Simulation summary

Calculations on TiPt4Al in Cmmm, no. 65 with EAM (force field) (remark: doubtful: it relaxed to a cell whose proportions differ from the given one's by over 8%; without LO-TO splitting) yield a highest zone-center phonon of 303 cm-1.
Calculations on Y2BiSbS6 in Pm, no. 6 with PBEsol yield a volume of 22.8 Å³/atom.
Calculations on BaCaAu2Ag2 in P-3m1, no. 164 with r2SCAN yield a density of states within about 0.2 eV of the Fermi level of 0.334 states/eV per atom, a Drude plasma energy (mean over directions) of 4.221 eV, a Drude plasma energy (in the basal plane) of 4.715 eV, a resistivity times mean free path, ρλ (mean over directions) of 21.72 10⁻¹⁶ Ω m² and a resistivity times mean free path, ρλ (in the basal plane) of 17.70 10⁻¹⁶ Ω m².
Calculations on SnGeSi6 in Cm, no. 8 with GAM yield a volume of 22.2 Å³/atom.
Calculations on La3Sb2Te in P-3m1, no. 164 with PBEsol yield a volume of 33.3 Å³/atom.
With r2SCAN, we obtain for IrNiCu2 in P4mm, no. 99 a resistivity times mean free path, ρλ (in the basal plane) of 6.304 10⁻¹⁶ Ω m² and a resistivity times mean free path, ρλ (along c) of 14.38 10⁻¹⁶ Ω m².
Calculations on Ra4AsP3H4 in R3m, no. 160 with r2SCAN (remark: doubtful) yield a mean electronic relative permittivity of 5.666 and a long-wavelength refractive index (mean over directions) of 2.380.
Calculations on RaTe3 in P-42_1m, no. 113 with PBEsol yield a lattice constant a of 8.007 Å, a lattice constant c of 4.313 Å, a density of 7.312 g/cm³, a mean distance to the nearest neighbour of 3.110 Å and a mean distance from Ra to its 14 nearest neighbours of 3.831 Å.
With HISS, we obtain for NaRuF6 in R-3, no. 148 (remark: doubtful: it relaxed to a cell whose proportions differ from the given one's by over 8%) an elastic Debye temperature of 182.8 K.
Calculations on SrLiSb in P-6m2, no. 187 with PBEsol yield an elastic constant C13 of 9.46 GPa, an elastic constant C33 of 72.24 GPa, an elastic constant C44 of 16.18 GPa, a Poisson's ratio (Hill average) of 0.214, a longitudinal speed of sound in a polycrystal of 3.929 km/s and a transverse speed of sound in a polycrystal of 2.369 km/s.
With mTASK, we obtain for NaTl3Br4 in Cmmm a calculated band gap of 4.32 eV.
With HSE06, we obtain for AgAsSe in P-3m1, no. 164 a density of states within about 0.2 eV of the Fermi level of 0.317 states/eV per atom.
With HSE06, we obtain for CaCu4In in F-43m, no. 216 (-1.5% strain applied along the [001] axis) a volume of 16.0 Å³/atom.
Calculations on YLuVAsO8 in I-4m2, no. 119 with LDA+U (remark: doubtful) yield a hole mass (harmonic mean over directions) of 4.141 m_e.
With r2SCAN, we obtain for In7Al in P-6m2, no. 187 a formation energy of 0.09 eV/atom.
Calculations on BaSe3 in Cmcm with r2SCAN yield an electron effective mass of 0.27 m_e.
Calculations on MnPd2 in C2/m, no. 12 with r2SCAN (remark: not the ground state) yield a calculated band gap of 0.00 eV.
With mBEEF, we obtain for HfGe5N8 in F-43m an electron effective mass of 0.19 m_e.
With TPSS, we obtain for CsLiTe in P4/nmm, no. 129 a formation energy of -1.14 eV/atom.
Calculations on Ir2NiAgAl4 in Cmmm, no. 65 with r2SCAN yield a resistivity at 300 K of 17.1 μΩ cm.
With PET-OMAD-S+D3(BJ) (machine-learned potential), we obtain for GaBrCl2 in P1, no. 1 (remark: without LO-TO splitting) a highest zone-center phonon of 299 cm-1.
Calculations on BeAg2GeTe3Se in P1 (+3% biaxial strain in the (001) plane) with HSE06 yield a volume of 27.7 Å³/atom.
Calculations on Zn2Al in P-3m1, no. 164 with r2SCAN (remark: doubtful: the k-mesh, or the interpolation on it, may be too coarse) yield a density of states within about 0.2 eV of the Fermi level of 0.212 states/eV per atom.
Calculations on strontium orthogermanate in Ama2, no. 40 with r2SCAN yield a lowest optical phonon at the zone centre (negative if imaginary) of 71.71 cm⁻¹, a mean electronic relative permittivity of 3.171 and a long-wavelength refractive index (mean over directions) of 1.781.
With r2SCAN, we obtain for yttrium(III) sulfide in R-3, no. 148 (in the unit cell of Sc2S3) (remark: without LO-TO splitting) a highest zone-center phonon of 416 cm-1.
With HSE06, we obtain for LuTiGa in P4/nmm a calculated band gap of 0.00 eV.
Calculations on RbTlBa2Cl6 in R3, no. 146 with r2SCAN yield a bulk modulus of 17 GPa.
When unstrained SiC (3C, F-43m) is measured, the smallest direct gap is 6.0 eV (298 K). Calculations on silicon carbide in C2/m, no. 12 (-1.2% strain applied along the [100] axis) with HSE06 yield a calculated smallest direct gap of 1.620 eV, an energy relative to the unstrained cell of 2.149 meV/atom and a uniaxial stress, positive in tension of -5.379 GPa.
Calculations on Ti4MoWAl6 in C2/m with r2SCAN yield a lattice constant a of 8.102 Å, a lattice constant b of 8.408 Å, a lattice constant c of 5.860 Å, a density of 5.613 g/cm³, a mean distance to the nearest neighbour of 2.702 Å and a β of the conventional cell of 110.2 °.
Calculations on scandium monosilicide in Cmcm, no. 63 (in the unit cell of YSi) with HSE06 yield a lowest optical phonon at the zone centre (negative if imaginary) of 149.2 cm⁻¹.
Calculations on HfVGa in P4/nmm, no. 129 with HISS yield a volume of 16.6 Å³/atom.
With HSE12, we obtain for Hf2CSi in P63/mmc a calculated band gap of 0.00 eV.